DFT results

1. surface reaction SiCl₄* → SiCl₃* + Cl* on nickel-terminated δ-Ni₂Si(100) (axes b < a < c) precovered with 13.4 silicon atoms/nm², 1.05 nm² cell: rev-vdW-DF2 (remark: the saddle is mainly another motion than the bond's breaking) r(Si···Cl) of the scissile bond in the transition structure 2.15 Å, imaginary frequency of the transition state (magnitude, rigid slab) 50 cm-1, net QTAIM charge on the adsorbate in the transition state -0.32 e, zero-point vibrational energy correction to the forward reaction barrier -0.02 eV
2. SiCl₂OH(a) → SiClOH(a) + Cl(a) on the Si-terminated (110) face of Mo₅Si₃: rev-vdW-DF2 r(Si···Cl) of the scissile bond in the transition structure 2.34 Å, imaginary frequency of the transition state (magnitude, rigid slab) 38 cm-1, net QTAIM charge on the adsorbate in the transition state -0.44 e, zero-point vibrational energy correction to the forward reaction barrier -0.02 eV
3. chlorine transfer from SiCl₂N(CH₃)₂* to the Sc/Si-terminated ScSi(010) surface (c < a < b axis convention) to give SiClN(CH₃)₂* and Cl*: rev-vdW-DF2 (remark: the saddle has no imaginary mode on a rigid slab) r(Si···Cl) of the scissile bond in the transition structure 2.62 Å, net QTAIM charge on the adsorbate in the transition state -1.09 e, zero-point vibrational energy correction to the forward reaction barrier -0.01 eV
4. dissociation of adsorbed SiCl₃CH₃ into adsorbed SiCl₂CH₃ and Cl on Co(0001): rev-vdW-DF2 (remark: further bonds break past the saddle) r(Si···Cl) of the scissile bond in the transition structure 2.19 Å, imaginary frequency of the transition state (magnitude, rigid slab) 105 cm-1, net QTAIM charge on the adsorbate in the transition state -0.21 e, zero-point vibrational energy correction to the forward reaction barrier -0.03 eV
5. Si₂Cl₆* → SiCl₂SiCl₃* + Cl* on the Si-terminated NiSi₂(111) surface with 5.2 CO/nm² preadsorbed, 1.15 nm² cell: rev-vdW-DF2 (remark: the surface itself rearranges) r(Si···Cl) of the scissile bond in the transition structure 2.19 Å, imaginary frequency of the transition state (magnitude, rigid slab) 81 cm-1, net QTAIM charge on the adsorbate in the transition state -0.30 e, zero-point vibrational energy correction to the forward reaction barrier -0.02 eV
6. reaction SiHCl₃* → SiHCl₂* + Cl* on Si-terminated CoSi₂(111) precovered with 1.3 iPr-amd per nm², 1.49 nm² cell, iPr-amd: N,N'-diisopropylacetamidinate: rev-vdW-DF2 r(Si···Cl) of the scissile bond in the transition structure 2.35 Å, imaginary frequency of the transition state (magnitude, rigid slab) 98 cm-1, net QTAIM charge on the adsorbate in the transition state -0.64 e, zero-point vibrational energy correction to the forward reaction barrier -0.05 eV
7. SiH₃Cl* → SiH₃* + Cl* on a NiSi(111) slab (Ni/Si-terminated) with a preadsorbed EtCp coverage of 1.9 nm⁻², 1.54 nm² cell: rev-vdW-DF2 r(Si···Cl) of the scissile bond in the transition structure 2.40 Å, imaginary frequency of the transition state (magnitude, rigid slab) 60 cm-1, net QTAIM charge on the adsorbate in the transition state -0.33 e, zero-point vibrational energy correction to the forward reaction barrier -0.02 eV